Simulation summary

| Formula | Space group | Case | Theory | Result |
|---|---|---|---|---|
| tetragonal MgPt6Sn | P4/mmm | neutral vacant Pt site (next to 2 Mg, 8 Pt and 2 Sn), 32-atom supercell, elemental reference states | MACE-MPA-0 (machine-learned potential) | E_f 1.25 eV |
| Cs2WBr6 | Fm-3m | (111) surface, 6.1 Å film | PET-OMAD-S (machine-learned potential) | E_surf 0.08 J m⁻² |